| Compound | Symmetry | System | Method | Remark | Result |
|---|---|---|---|---|---|
| SnGeTe<sub>2</sub> | Pmn2<sub>1</sub> | -2.25% (010) biaxial strain, out-of-plane dimension fixed | rVV10 | - | mean nearest-neighbor separation 2.920 Å; min. Te–1NN distance 2.812 Å; longest Te–neighbour distance in the first coordination sphere 3.029 Å |
| GeSSe | - | nanosheet | MS2 | - | hole eff. mass (directional harmonic avg.) 0.509 m₀ |
| ZrC (zirconium(IV) carbide) | P6<sub>3</sub>mc | - | DFT (PBEsol) | doubtful | N(E) within ~0.2 eV of E<sub>F</sub> 0.058 states/eV per atom |
| rhombohedral BiFeO3 | R3c | -0.75% biaxial strain in the (0001) plane | DFT (PBEsol) | - | computed smallest valence-to-conduction band gap at the same k-point 0.820 eV |
| Nb<sub>2</sub>CSi | Pmmn | under 4 GPa pressure | r2SCAN meta-GGA | - | N(E) within ~0.2 eV of E<sub>F</sub> 0.501 states/eV per atom |
| hexagonal close-packed elemental ruthenium | - | ε<sub>biax</sub> = -1.2% in the (11-20) plane | r2SCAN meta-GGA | - | N(E) within ~0.2 eV of E<sub>F</sub> 0.764 states/eV per atom; Fermi velocity averaged over the Fermi surface 6.817 10⁵ m/s; elastic strain energy 9.293 meV per atom; direction-averaged in-plane stress σ<sub>ip</sub> (positive for tension) -9.028 GPa |
| WVSe<sub>3</sub>Te | - | nanosheet, in the WMoSe<sub>3</sub>Te lattice | DFT (PBE) | - | N(E) within ~0.2 eV of E<sub>F</sub> 0.449 states/eV per atom; spin polarisation in the vicinity of the Fermi level -23.23 %; maximum local spin moment 0.679 μB |
| PbHfO<sub>2</sub>S | Pmm2 | under 4 GPa pressure | DFT (PBEsol) | - | computed smallest valence-to-conduction band gap at the same k-point 1.306 eV |
| In4GeO8 | C2/m | - | MACE-MPA-0 (machine-learned potential) | - | B<sub>0</sub> 76 GPa |
| Ti<sub>2</sub>Mo<sub>3</sub>Ni | P3m1 | under 5 GPa pressure | DFT (PBEsol) | - | N(E) within ~0.2 eV of E<sub>F</sub> 1.129 states/eV per atom |
| NiBr<sub>2</sub> (nickelous bromide) | P-3m1 | 1T-type starting structure, octahedral coordination | LDA (VWN) | - | total magnetic moment per atom 0.67 μB per atom |
| Mn4NiP | Pccm | - | DFT (PBE) | - | atomic volume 11.5 A^3/atom |
| Y<sub>3</sub>ScO<sub>6</sub> | Cmc2<sub>1</sub> | - | MACE-MPA-0 (machine-learned potential) | - | energy relative to the P3m1 phase -38.51 meV per atom |
| Ti<sub>2</sub>RuIrO<sub>8</sub> | Cmm2 | -3% [010] uniaxial strain | SevenNet-0 (machine-learned potential) | - | atomic volume 10.8 A^3/atom |
| half-Heusler lithium zinc phosphide | - | ε<sub>biax</sub> = -1% in the (001) plane | DFT (PBE) | - | CBM effective mass 0.32 m₀ |
| NbMnB<sub>4</sub> | Pmmm | - | DFT-LDA | - | N(E) within ~0.4 eV of E<sub>F</sub> 0.410 states/eV per atom; maximum local spin moment 1.796 μB |